Calculated properties

bare Ru(0001) versus amorphous SiO2 with 4.1 F per nm², initial uptake of tricarbonyl(trimethylenemethane)ruthenium after the inhibitor aniline (100 Pa; a full layer wherever it stays), 10 Pa precursor partial pressure; transition-state theory on rev-vdW-DF2//r2SCAN+rVV10 (no better than guessing on published processes) (remark: this method missed its lab check on sticking probabilities; first steps on ideal surfaces, not a film's selectivity; one patch of a glass that a learned potential made; the slab has a lower form; this approach missed its lab check on selectivity; uptake on Ru(0001) may be too high; uptake on fluorinated SiO2 may be too low); log10 of the uptake rate on Ru(0001) over that on fluorinated SiO2 (150 °C) 22.4; log10 of the uptake rate on Ru(0001) over that on fluorinated SiO2 (250 °C) 18.8; log10 of the uptake rate on Ru(0001) over that on fluorinated SiO2 (350 °C) 16.3